Crystal, Symmetry, Case, Theory, Remark, Result
Ta₂Co, "I4/mcm, tetragonal", "Zr_Ta, on 1 of 16 sublattice sites", r2SCAN+SOC, -, density of states within about 0.4 eV of the Fermi level 0.878 states/eV per atom
anti-ThCr2Si2-type La₂BiO₂, -, "Li_Bi, on 1 of 5 sublattice sites", vdW-DF-cx, -, density of states within about 0.4 eV of the Fermi level 0.177 states/eV per atom
YNi₅B₂, "Immm, orthorhombic", -, HSE06 hybrid DFT, -, density of states within about 0.4 eV of the Fermi level 0.327 states/eV per atom
Mg4Rh2Ag3, P-3m1, -, r2SCAN meta-GGA, -, density of states within about 0.4 eV of the Fermi level 0.292 states/eV per atom
D022 VAl₃, -, "Mg_Al (site 1 of 2), on 1 of 27 sublattice sites", r2SCAN meta-GGA, -, density of states within about 0.4 eV of the Fermi level 0.306 states/eV per atom
LaIr₃Pt₂, "P6/mmm, hexagonal", "K_La, on 1 of 6 sublattice sites", BEEF-vdW, -, density of states within about 0.4 eV of the Fermi level 0.901 states/eV per atom
BaYPt₂P₂, "P-3m1, trigonal", "Pᵢ⁰, 24 atoms/cell", HISS+SOC, -, density of states within about 0.4 eV of the Fermi level 0.229 states/eV per atom
CoCuSn₄, "P4/mmm, tetragonal", "Mn_Cu, on 1 of 4 sublattice sites", DFT-LDA, -, density of states within about 0.4 eV of the Fermi level 0.549 states/eV per atom; spin polarisation near the Fermi level -9.36 %; largest spin moment on one atom 2.511 μB
La₂CoPd₃Ge₄, "P4mm, tetragonal", "Y_La (18-fold site), on 1 of 8 sublattice sites", DFT-LDA, -, density of states within about 0.4 eV of the Fermi level 0.658 states/eV per atom
Ti₂AgCuAl₂, "Amm2, orthorhombic", "Ag_Ti⁰ (next to 3 Ag, 5 Al, 4 Cu and 4 Ti), 36 atoms/cell", r2SCAN meta-GGA, -, density of states within about 0.4 eV of the Fermi level 0.534 states/eV per atom; spin polarisation near the Fermi level -0.34 %; net spin moment of the cell 13.74 μB; largest spin moment on one atom 1.208 μB
rocksalt TiN, -, "La_Ti, on 1 of 27 sublattice sites", OFR2, -, density of states within about 0.4 eV of the Fermi level 0.407 states/eV per atom
Sr₃Al₂Si₂, "Immm, orthorhombic", "Sn_Si, doped with 5.56% tin", DFT (PBEsol), -, density of states within about 0.4 eV of the Fermi level 0.360 states/eV per atom
LaRu₂In₂B, "P4/mmm, tetragonal", "P_B, on 1 of 4 sublattice sites", r2SCAN+SOC, -, density of states within about 0.4 eV of the Fermi level 0.446 states/eV per atom
Cr3Si-type V₃As, -, -, HSE06 hybrid DFT, -, density of states within about 0.4 eV of the Fermi level 0.334 states/eV per atom
Sn₂Si₂CGe₃, "Cmm2, orthorhombic", "P_C (next to 4 Sn), doped with 16.7% phosphorus", PBEsol+D3, -, density of states within about 0.4 eV of the Fermi level 0.092 states/eV per atom
AgCuIn₄, "Fmmm, orthorhombic", "Zn_Cu, on 1 of 4 sublattice sites", vdW-DF, "doubtful: the average over energy may be far from the value at the Fermi level itself, and can even change the other way", density of states within about 0.4 eV of the Fermi level 0.357 states/eV per atom
Co₇Pt, "Fm-3m, cubic", "Fe_Co (next to 12 Co), on 1 of 28 sublattice sites", r2SCAN meta-GGA, -, density of states within about 0.4 eV of the Fermi level 0.833 states/eV per atom; spin polarisation near the Fermi level -70.69 %; net spin moment of the cell 55.64 μB; largest spin moment on one atom 3.016 μB
La2Au3ZnGa4, P-4m2, "neutral La vacancy, 30-atom cell", DFT (PBEsol), -, density of states within about 0.4 eV of the Fermi level 0.485 states/eV per atom
CoPt₃Ni₂Si₆, "P4mm, tetragonal", "Li_Ni (site 1 of 2), on 1 of 8 sublattice sites", DFT (PBEsol), -, density of states within about 0.4 eV of the Fermi level 0.327 states/eV per atom
Sr₃Cu₄As₄, "P-3m1, trigonal", "V_As⁰ (3-fold site), 33 atoms/cell", SOGGA, -, density of states within about 0.4 eV of the Fermi level 0.394 states/eV per atom
VPt₃SSe₇, "Pm, monoclinic", "S_Pt⁰ (site 2 of 3), 24 atoms/cell", rVV10, -, density of states within about 0.4 eV of the Fermi level 0.360 states/eV per atom; spin polarisation near the Fermi level 42.60 %; net spin moment of the cell 2.669 μB; largest spin moment on one atom 1.301 μB
HfTi₅C₃N₃, "P4mm, tetragonal", "V_Hf⁰, 48 atoms/cell", DFT (PBEsol), -, density of states within about 0.4 eV of the Fermi level 0.286 states/eV per atom
Z phase (NbCrN), -, -, r2SCAN+SOC, -, density of states within about 0.4 eV of the Fermi level 0.366 states/eV per atom
Y₈SiAs₄S₃, "R-3m, rhombohedral", "S_As⁰ (site 1 of 2), 32 atoms/cell", SOGGA, -, density of states within about 0.4 eV of the Fermi level 0.269 states/eV per atom
NbMn2S6, -, "As substituting for S (next to 1 Mn and 2 Nb) in a sheet, 1 in 18", r2SCAN+rVV10, -, density of states within about 0.4 eV of the Fermi level 0.349 states/eV per atom; spin polarisation near the Fermi level -31.00 %; largest spin moment on one atom 2.963 μB
CuMnSeTe, "Cm, monoclinic", "Se_Te⁰, 32 atoms/cell", DFT (PBEsol), -, density of states within about 0.4 eV of the Fermi level 0.525 states/eV per atom; spin polarisation near the Fermi level -0.94 %; net spin moment of the cell 0.444 μB; largest spin moment on one atom 3.955 μB
Hf2Se3Te, C2/m, "Bi substituting for Te, 1 in 4", rVV10, doubtful: it relaxed to a cell whose proportions differ from the given one's by over 8%, density of states within about 0.4 eV of the Fermi level 0.253 states/eV per atom
V₂MoAl, "Ama2, orthorhombic", -, DFT-LDA, -, density of states within about 0.4 eV of the Fermi level 1.167 states/eV per atom
CaMg2Zn9, C2/m, -, DFT-LDA, -, density of states within about 0.4 eV of the Fermi level 0.277 states/eV per atom
Hf₁₂NiPd₁₁Ga₁₂, "P3, trigonal", -, HISS, -, density of states within about 0.4 eV of the Fermi level 0.229 states/eV per atom
BaNb4O6, P4/mmm, "Pb substituting for Nb (5-fold site), 6.25% Pb", HSE06 hybrid DFT, -, density of states within about 0.4 eV of the Fermi level 0.145 states/eV per atom
Hf6PtTe2, P31m, "neutral Hf-on-Te antisite, 27-atom cell", r2SCAN meta-GGA, -, density of states within about 0.4 eV of the Fermi level 0.626 states/eV per atom